Computed values

r2SCAN+rVV10 predicts that an inhibitor layer of benzaldehyde (bound by benzaldehyde → benzaldehyde*) on bare TiN(100) (1.78 nm² cell, 0.6 molecules per nm²) has an average O-Ti bond length to the surface of 1.86 angstrom, an average C-Ti bond length to the surface of 2.43 angstrom, a Bader charge of the largest adsorbed moiety of a molecule, averaged over the molecules of -1.10 e and a Δμz of the cell relative to the uninhibited surface, with z along the outward normal and positive meaning positive end outward of -0.37 e Å.